Simulation summary

We ran HSE12 on the (0001) AlP3 surface in R-3m (9.1 Å slab) and found that its computed direct gap Eg,dir is 1.346 eV.
We ran DFT-r2SCAN on Ba3In2Sb4 in C2/m and found that its average bond length from Sb to its 3 closest atoms is 3.099 angstrom.
We ran HISS on the (110) Y2NiZn surface in P4/mmm (12.1 Å slab) (remark: doubtful: it includes the strain energy of another functional's geometry) and found that its surface energy σ is 1.19 J/m².
We ran BEEF-vdW on the (111) MgGa3 surface in Pm-3m (11.9 Å slab) and found that its density of electronic states g(E) within roughly 0.2 eV on either side of the Fermi level is 0.374 states/eV per atom.
When a (110) film of RhCo (about 9 Å thick ({100} on the underlying cubic axes), with Ni for the outermost Co) is calculated with DFT-HSE06, the total magnetic moment per atom is 1.38 μB per atom.
When the point defect Cu_Sb⁰ in AgCuSbS4 in Imma (28 atoms per supercell) is calculated with v2-sregTM, the density of electronic states g(E) within roughly 0.4 eV on either side of the Fermi level is 0.484 states/eV per atom.
When Ga6Al2NP7 in R3m is calculated with DFT-r2SCAN, the computed gap between the highest occupied and lowest unoccupied levels is 0.091 eV.
When the (100) surface of LaMnSi in P4/nmm (4.0 Å film) is calculated with DFT-PBEsol, the mean NN distance is 2.511 angstrom, the extent of the slab's atomic coordinates along the surface normal is 2.238 angstrom and the shortest interatomic distance is 2.362 angstrom.
We ran r²SCAN+rVV10 on the point defect Sn_Ti in TiGaF6 in R-3 (1/4 substitution) and found that its density of electronic states g(E) within roughly 0.4 eV on either side of the Fermi level is 0.136 states/eV per atom, its spin polarization around the Fermi energy is 99.92 %, its total magnetic moment per cell is 2 μB and its largest atomic spin magnetic moment is 0.528 μB.
When the (101) SrCo2Sb2 surface in I4/mmm (8.0 Å slab) is calculated with DFT-PBEsol, the density of electronic states g(E) within roughly 0.2 eV on either side of the Fermi level is 0.901 states/eV per atom, the spin polarization around the Fermi energy is 0.24 % and the largest atomic spin magnetic moment is 0.508 μB.
When the point defect Re_Ta in tantalum diboride in P-3m1 (1/18 substitution) is calculated with vdW-DF3-opt1, the density of electronic states g(E) within roughly 0.4 eV on either side of the Fermi level is 0.346 states/eV per atom.
When La2TaNbO8 in P2 is calculated with rSCAN, the computed maximum gap around the Fermi energy is 3.987 eV and the computed gap between the highest occupied and lowest unoccupied levels is 3.987 eV.
When Ti4TaAl5 in P4/mmm is calculated with DFT-PBEsol, the elastic constant C33 is 187.8 GPa, the elastic constant C44 is 120.8 GPa, the νH is 0.257, the vL (polycrystal) is 6.572 km/s, the polycrystalline transverse sound velocity is 3.757 km/s and the Debye temperature from elastic wave velocities is 494.4 K.
When Co substituting for Si (site 3 of 6) in GeSi3C in R3m (1 in 18) is calculated with DFT-r2SCAN, the density of electronic states g(E) within roughly 0.4 eV on either side of the Fermi level is 0.158 states/eV per atom.
We ran DFT-PBEsol on GaAl4PAs4 in Cm and found that its average volume per atom is 22.3 A^3/atom.
When the (100) In4SnTe5 surface in I4/mmm (8.8 Å slab) is calculated with DFT-r2SCAN, the density of electronic states g(E) within roughly 0.2 eV on either side of the Fermi level is 0.413 states/eV per atom.
When the (10-10) surface of Hf2VN3 in P-3m1 (10.8 Å film) is calculated with DFT-r2SCAN (remark: doubtful), the mean NN distance is 2.068 angstrom, the extent of the slab's atomic coordinates along the surface normal is 9.772 angstrom and the shortest interatomic distance is 1.855 angstrom.
We ran DFT-PBEsol on the (010) Pb4SnSe4Te surface in Cm (8.7 Å slab) and found that its VBM depth below vacuum is 4.59 eV.
We ran DFT-PBEsol on Ba3SrCu4O6 in P1 and found that its ΔE_mix vs. C2/m Ba2Cu2O3 and C2/m Sr2Cu2O3 is 2.777 meV/atom.
When the (010) CsVSSe2 surface in P-1 (13.1 Å slab) is calculated with DFT-r2SCAN, the total magnetic moment per atom is 0.30 μB per atom.
When the (110) Mg4Sc3Ag surface in P4/mmm (9.8 Å slab) is calculated with r²SCAN+SOC, the density of electronic states g(E) within roughly 0.2 eV on either side of the Fermi level is 0.963 states/eV per atom.
When the point defect Sr_La in LaNi2O4 in C2/c (1/4 substitution) is calculated with DFT-r2SCAN, the total magnetic moment per cell is 5 μB and the largest atomic spin magnetic moment is 0.702 μB.
When a neutral Al vacancy in CaAl2S2Se2 in Cccm (56-atom cell) is calculated with DFT-PBEsol, the total magnetic moment per cell is 1 μB and the largest atomic spin magnetic moment is 0.415 μB.
When the (11-20) LiGeBiTe3 surface in P3m1 (6.4 Å slab) is calculated with DFT-r2SCAN, the conduction band minimum below the vacuum level is 4.19 eV.
When Te substituting for Br (next to 2 Na and 4 Tl) in NaTl3Br4 in Cmmm (25% Te) is calculated with DFT-HSE06, the computed maximum gap around the Fermi energy is 1.588 eV and the computed gap between the highest occupied and lowest unoccupied levels is 0.000 eV.
We ran DFT-r2SCAN on the (110) SrLa2 surface in I4/mmm (10.6 Å slab) and found that its WF is 2.60 eV.
When Ba2GaSi3 in Fmmm is calculated with DFT (LDA), the density of electronic states g(E) within roughly 0.4 eV on either side of the Fermi level is 0.496 states/eV per atom.
We ran DFT-PBEsol on MgCd5Y8Ag2 in I4/mmm and found that its formation energy from the elements is -0.33 eV atom⁻¹.
We ran DFT (LDA) on a two-dimensional crystal of Mn2Ga2Se5 in P-3m1 (2 layers thick) (remark: not the ground state) and found that its WF is 4.09 eV.
We ran DFT-HSE06 on the point defect P_O (next to 3 Zr) in lead zirconium oxide in P21/c (1/24 substitution) and found that its computed maximum gap around the Fermi energy is 1.360 eV, its computed gap between the highest occupied and lowest unoccupied levels is 1.325 eV, its total magnetic moment per cell is 1 μB and its largest atomic spin magnetic moment is 0.409 μB.
We ran DFT-r2SCAN on a neutral vanadium antisite on the Ta site (site 1 of 2) in Ta2NbV2N5 in P3m1 (40 atoms per supercell, pure elements as reference) and found that its formation enthalpy is 0.01 eV.
We ran DFT-r2SCAN on a neutral Ti vacancy (15-fold site) in Ti7Al6 in R-3m (52-atom cell, Al-rich) and found that its formation enthalpy is 3.19 eV.